Calculated properties

We ran r2SCAN+rVV10 on Hg4SeS3 (space group Pmn21) and found that its density is 7.68 g/cm³, its energy relative to competing phases is 42 meV per atom and its crystal binding energy relative to isolated atoms is 2.07 eV/atom.